Computed values

formula, space group, case, theory, result
titanium dioxide, -, "(001) film, ca. 9 Å thick", DFT-PBEsol, cell parameter a 3.716 Å; length of lattice vector b 5.906 Å; average nearest-neighbour interatomic distance 1.839 Å; geometric thickness (center to center of the outermost atoms) 7.750 Å
ZrWC2(11-20), P-6m2, film 9.1 angstroms in thickness, DFT-PBEsol, surface formation energy 2.71 J m⁻²
tantalum phosphide(11-20), P-6m2, film 9.9 angstroms in thickness, DFT-PBEsol, surface formation energy 2.86 J m⁻²
Ni2SiGe, Pmc21, "(010) surface, 17.2 Å film", DFT-PBE, electron work function 4.35 eV